Rh [Fm3̄m], cleavage along a (111) plane doped with Mn at Rh sites, 4.0 Mn per nm² or 1 per 4 primitive cells of the plane, neutral cell, cut between atomic planes 2.19 Å apart by RPBE on rescaled r2SCAN geometries (remark: not checked against measurements) -> ideal work of separation to form two relaxed surfaces 3.62 J/m^2
Si₂N₂O [Cmc2₁], brittle cleavage parallel to the (100) crystallographic plane, sinoite structure, axes c < b < a, a cut that shares one atomic plane's atoms between the two sides, with O outermost on both sides by HSE06 on r2SCAN geometries (remark: not checked against measurements; may depend on the slab's thickness; the clean faces are a reconstruction, which may need heat to form; the slab may have begun to change phase, so it may depend on the thickness) -> Griffith work of fracture after relaxation in a 1×1 in-plane cell (both fracture surfaces together) 4.37 J/m^2
Fe [Im3̄m], cleavage along a (100) plane doped with P at Fe sites, 3.22 P per nm² or 1 per 4 primitive cells of the plane, neutral cell, cut between atomic planes 1.39 Å apart by RPBE on rescaled PBEsol geometries (remark: not checked against measurements) -> ideal work of separation to form two relaxed surfaces 3.88 J/m^2
Bi₂O₂Se [I4/mmm], brittle cleavage parallel to the (001) crystallographic plane, anti-ThCr2Si2-type structure, with a stepped cut in a cell of 3.89 × 7.79 Å by PBEsol on rescaled r2SCAN geometries (remark: not checked against measurements; the clean faces are a reconstruction, which may need heat to form; may depend on the slab's thickness) -> Griffith work of fracture after relaxation (both fracture surfaces together, lowest-energy structure identified by r2SCAN) 1.09 J/m^2
IrSi [Pnma], brittle cleavage parallel to the (010) crystallographic plane, MnP-type structure, axes b < a < c, cut between atomic planes 1.63 Å apart, with Ir and Si outermost on both sides by PBEsol on rescaled r2SCAN geometries (remark: not checked against measurements; may be of another magnetic state) -> Griffith work of fracture after relaxation in a 1×1 in-plane cell (both fracture surfaces together) 4.34 J/m^2, ideal work of separation W_sep to create two unrelaxed surfaces 4.84 J/m^2, maximum traction under rigid separation (estimated at the r2SCAN peak-traction opening) 30.7 GPa
Ru [P6₃/mmc], cleavage along a (0001) plane doped with Al at Ru sites, 15.79 Al per nm² or 1 per primitive cell of the plane, neutral cell, cut between atomic planes 2.13 Å apart by r2SCAN (remark: not checked against measurements) -> ideal work of separation to form two relaxed surfaces 5.09 J/m^2
ZrC [Fm3̄m], brittle cleavage parallel to the (210) crystallographic plane, cut between atomic planes 1.05 Å apart, with Zr and C outermost on both sides by PBEsol on rescaled r2SCAN geometries (remark: not checked against measurements) -> Griffith work of fracture after relaxation in a 1×1 in-plane cell (both fracture surfaces together) 5.39 J/m^2, ideal work of separation W_sep to create two unrelaxed surfaces 6.25 J/m^2, maximum traction under rigid separation (estimated at the r2SCAN peak-traction opening) 38.6 GPa
Mo [Im3̄m], brittle cleavage parallel to the (210) crystallographic plane, cut between atomic planes 0.70 Å apart by r2SCAN+rVV10 on r2SCAN geometries (remark: not checked against measurements; r2SCAN probably overstates the clean faces' magnetism) -> Griffith work of fracture after relaxation in a 1×1 in-plane cell (both fracture surfaces together) 7.41 J/m^2, ideal work of separation W_sep to create two unrelaxed surfaces 7.95 J/m^2, maximum traction under rigid separation (estimated at the r2SCAN peak-traction opening) 43.0 GPa
Ge [Fd3̄m], brittle cleavage parallel to the (100) crystallographic plane, cut between atomic planes 1.42 Å apart by HSE06 on r2SCAN geometries (remark: not checked against measurements) -> Griffith work of fracture after relaxation in a 1×1 in-plane cell (both fracture surfaces together) 3.22 J/m^2
Mg [P63/mmc], cleavage on the (10-10) plane, cut between atomic planes 1.83 Å apart by r2SCAN (remark: not checked against measurements) -> Griffith work of fracture after relaxation in a 1×1 in-plane cell (both fracture surfaces together) 1.419 J/m^2, ideal work of separation W_sep to create two unrelaxed surfaces 1.441 J/m^2, critical cleavage stress σ_c for rigid separation 8.22 GPa, opening δ at σ_max 0.7 Å, unrelaxed work of separation per bond broken 0.24 eV
SrO [Fm3̄m], brittle cleavage parallel to the (210) crystallographic plane, with a stepped cut in a cell of 5.16 × 11.54 Å by PBEsol on rescaled r2SCAN geometries (remark: not checked against measurements; may depend on the slab's thickness) -> Griffith work of fracture after relaxation (both fracture surfaces together, lowest-energy structure identified by r2SCAN) 1.637 J/m^2
Ir [Fm3̄m], cleavage along a (111) plane doped with Rh at Ir sites, 3.91 Rh per nm² or 1 per 4 primitive cells of the plane, neutral cell, cut between atomic planes 2.22 Å apart by PBEsol on rescaled r2SCAN geometries (remark: not checked against measurements) -> ideal work of separation to form two relaxed surfaces 5.32 J/m^2
HfO₂ [Pca2₁], brittle cleavage parallel to the (100) crystallographic plane, polar orthorhombic structure, axes b < c < a, cut between atomic planes 0.17 Å apart, with O outermost on both sides, reconstructed in a cell of 7.13 × 7.13 Å by r2SCAN+rVV10 on r2SCAN geometries (remark: not checked against measurements; may depend on the slab's thickness; not fully relaxed) -> Griffith work of fracture after relaxation (both fracture surfaces together, lowest-energy structure identified by r2SCAN) 3.95 J/m^2